DFT results

K$_{2}$PdS (Cmcm) by r²SCANh -> net magnetic moment μ 0.00 Bohr magnetons per atom
Ti$_{2}$Ta$_{3}$Ni$_{13}$Te$_{2}$ (P$\bar{4}$m2) by r²SCAN -> net magnetic moment μ 0.00 Bohr magnetons per atom
lead(II) oxide (Aem2) by r²SCAN+rVV10 -> net magnetic moment μ 0.00 Bohr magnetons per atom
ScMnCo (Cmcm) by r²SCAN -> net magnetic moment μ 1.26 Bohr magnetons per atom
Pb$_{2}$CrTaO$_{6}$ (R$\bar{3}$) by r²SCAN -> net magnetic moment μ 0.00 Bohr magnetons per atom
Ba$_{6}$Sn$_{7}$S$_{20}$ (C2/c) by r²SCAN+rVV10 -> net magnetic moment μ 0.00 Bohr magnetons per atom
Ti$_{3}$C$_{2}$As (R$\bar{3}$m) by r²SCAN -> net magnetic moment μ 0.00 Bohr magnetons per atom
Cs$_{2}$Sc$_{4}$O$_{7}$ (P2$_{1}$/c) by r²SCAN+rVV10 -> net magnetic moment μ 0.00 Bohr magnetons per atom
YNi$_{4}$Ge (P$\bar{6}$m2) by r²SCAN -> net magnetic moment μ 0.00 Bohr magnetons per atom
indium oxide (R$\bar{3}$) by HSE -> net magnetic moment μ 0.00 Bohr magnetons per atom
trivanadium heptoxide (C2/c) by r²SCAN+rVV10 (remark: the magnetic order is undecided) -> net magnetic moment μ 0.10 Bohr magnetons per atom
α-hafnium nitride iodide by r²SCAN -> net magnetic moment μ 0.00 Bohr magnetons per atom
Ag$_{37}$Pb$_{2}$ (P$\bar{3}$) by r²SCAN -> net magnetic moment μ 0.00 Bohr magnetons per atom
Zr$_{3}$Os$_{3}$GeP$_{2}$ (P$\bar{6}$2m) by r²SCAN -> net magnetic moment μ 0.00 Bohr magnetons per atom
KAg3Hg2Ge2S8 (P-4) by r²SCAN -> net magnetic moment μ 0.00 Bohr magnetons per atom
C-type neodymium oxide by r²SCAN0 (remark: 4f moments left out) -> net magnetic moment μ 0.00 Bohr magnetons per atom
Th$_{2}$Tc$_{3}$CoSi$_{4}$ (Ccce) by r²SCAN -> net magnetic moment μ 0.00 Bohr magnetons per atom
Ta$_{36}$HgSi$_{17}$C$_{18}$ (P$\bar{6}$m2) by r²SCAN -> net magnetic moment μ 0.00 Bohr magnetons per atom
Sc$_{2}$C$_{3}$ (I4/mmm) by r²SCAN -> net magnetic moment μ 0.00 Bohr magnetons per atom
CsRh$_{2}$Sb$_{2}$ (I4/mmm) by r²SCAN+rVV10 -> net magnetic moment μ 0.00 Bohr magnetons per atom
CoSiO3 (R-3) by r²SCAN+U -> net magnetic moment μ 0.00 Bohr magnetons per atom
RbLiSn2 (I41/acd) by r²SCAN+rVV10 -> net magnetic moment μ 0.00 Bohr magnetons per atom
Co$_{5}$Pt$_{4}$ (C2/m) by r²SCAN -> net magnetic moment μ 1.24 Bohr magnetons per atom
W$_{4}$Te$_{11}$SeO$_{48}$ (P$\bar{1}$) by r²SCANh -> net magnetic moment μ 0.00 Bohr magnetons per atom
W$_{2}$Mo$_{2}$C$_{3}$ (P6$_{3}$/mmc) by r²SCAN -> net magnetic moment μ 0.00 Bohr magnetons per atom
In$_{4}$TiS$_{4}$ (P2$_{1}$/c) by r²SCAN+rVV10 -> net magnetic moment μ 0.00 Bohr magnetons per atom
PtRuP$_{8}$F$_{24}$ (P$\bar{4}$2m) by HSE06+D3 -> net magnetic moment μ 0.00 Bohr magnetons per atom
CrTiTaO$_{6}$ (P4$_{2}$nm) by r²SCAN+U -> net magnetic moment μ 0.00 Bohr magnetons per atom
GaO(NH$_{2}$) (P2) by r²SCAN+rVV10 -> net magnetic moment μ 0.00 Bohr magnetons per atom
Pr$_{2}$CCl$_{2}$ (R$\bar{3}$m) by r²SCAN+rVV10 (remark: 4f moments left out) -> net magnetic moment μ 0.00 Bohr magnetons per atom
LiMg$_{4}$CoF$_{12}$ (P2$_{1}$2$_{1}$2) by r²SCAN (remark: the magnetic order is undecided) -> net magnetic moment μ 0.22 Bohr magnetons per atom
Zr$_{2}$Ta$_{2}$C$_{3}$ (C2/m) by r²SCAN -> net magnetic moment μ 0.00 Bohr magnetons per atom